Simulation summary

formula, system, theory, remark, areal density of contacts between oxygen in the film and palladium in the electrode [per nm²], shortest O(film)–Pd(electrode) distance [Å], average contact length d_avg from oxygen in the film to palladium in the electrode [Å], areal density of contacts between zirconium in the film and palladium in the electrode [per nm²], shortest Zr(film)–Pd(electrode) distance [Å], average contact length d_avg from zirconium in the film to palladium in the electrode [Å]
a shorted capacitor of tetragonal (P4mm) PbZr0.5Ti0.5O3 (001) between Pd(001) electrodes, "17 cation planes thick, ending in (Zr,Ti)O2, ordered alloy, fcc Pd strained to fit the film, abrupt single-domain model, at the interface that the polarization points away from", r2SCAN+rVV10, not checked against measurements, 12.6, 2.08, 2.08, 12.6, 3.06, 3.06